DFT results

## C (#227), Al_C–Al_C pair, charge 0, atom: Al with 9 C at 1.77 to 2.15 Å and 1 Al at 2.21 Å, part of the defect
HSE06 ΔSCF on r²SCAN geometries results
remark: such values missed their lab check, which had only other elements; one k-point can split like atoms by about 0.3 eV
Al 2p XPS chemical shift vs. Al on the C site (q = -1): 4.38 eV

## HfSiO4 (I41/amd), Al on Si's site next to a vacancy of O, charge +1, atom: Al with 4 O at 1.71 to 1.99 Å, part of the defect
HSE06 ΔSCF on r²SCAN geometries results
remark: such values missed their lab check, which had only other elements
Al 2p XPS chemical shift vs. Al on the Si site (q = -1): 1.48 eV

## Al2O3 on (0001)-oriented SiC (4H polytype), Al atom (bonded to 3 O at 1.77 to 2.17 Å and 1 C at 1.91 Å; 2.1 Å from the defect's centre; 0.9 Å into the amorphous Al2O3 from the interface at the C face (000-1) of 4H-SiC) at an O vacancy (charge +2; 1.8 Å into the amorphous Al2O3 from the interface at the C face (000-1) of 4H-SiC) in a stack
PBEsol ΔSCF on HSE06 geometries results
remark: atoms' shifts narrowly missed their lab check; one small model of the interface; includes a wider rearrangement of the stack; atoms move off their sites; the frozen core made Al's shifts 12% off in test molecules
Al 2p chemical shift relative to the same atom in the absence of the defect: 1.03 eV
Al 2p core-level shift in the initial-state approximation, with respect to the same atom in the absence of the defect: 1.31 eV
final-state term of ΔE_B(Al 2p) relative to the same atom in the defect-free model: -0.28 eV

## amorphous Al2O3 capacitor with TiN(001) electrodes and 5.2 excess O atoms per nm², Al atom (bonded to 4 O at 1.70 to 1.79 Å; bonded to the added O; 2.8 Å into the amorphous Al2O3 from the electrode's outer plane) at interstitial O (1.7 Å into the amorphous Al2O3 from the electrode's outer plane) in a stack
LAK ΔSCF on r²SCAN geometries results
remark: atoms' shifts narrowly missed their lab check; one small model of the interface; the stack has a lower, rebuilt form; includes a wider rearrangement of the stack; atoms move off their sites; the frozen core made Al's shifts 12% off in test molecules
Al 2p chemical shift relative to the same atom in the absence of the defect: -0.87 eV

## slab of Al0.25Ga0.75N with SiO2-covered polar faces, Al atom (bonded to 1 O at 1.80 Å and 3 N at 1.85 to 1.88 Å; bonded to the added O; 1.5 Å into the Al0.25Ga0.75N from the interface at the N face (000-1) of Al0.25Ga0.75N) at an N dangling bond (backed by two Ga and one Al) with O in place of the N (charge 0; 1.1 Å into the Al0.25Ga0.75N from the interface at the N face (000-1) of Al0.25Ga0.75N) in a stack
r²SCAN ΔSCF on HSE06 geometries results
remark: atoms' shifts narrowly missed their lab check; one small model of the interface; the frozen core made Al's shifts 12% off in test molecules
ΔBE(Al 2p) vs. the interior average of defect-free Al0.25Ga0.75N: 0.15 eV

## h-BN (P63/mmc), Al on B's site next to C on B's site, at the measured lattice, charge +1, atom: Al with 4 N at 1.74 to 2.04 Å, part of the defect
HSE06 ΔSCF on r²SCAN geometries results
remark: such values missed their lab check, which had only other elements
Al 2p XPS chemical shift vs. Al on the B site (q = 0): 1.31 eV

## monoclinic HfO2(001) slab confined between the (001) faces of two Ti3AlC electrodes, Al atom (bonded to 11 Ti at 2.81 to 2.97 Å; 3.1 Å from the defect's centre; 4.1 Å into the electrode from the electrode's other outer plane) at a Ti vacancy (4.1 Å into the electrode from the electrode's outer plane) in a stack
LAK ΔSCF on r²SCAN geometries results
remark: atoms' shifts narrowly missed their lab check; one small model of the interface; the stack's own moments are left out; the frozen core made Al's shifts 12% off in test molecules
Al 2p core-level shift (CLS) referenced to the mean binding energy within the electrode in the absence of the defect: -0.18 eV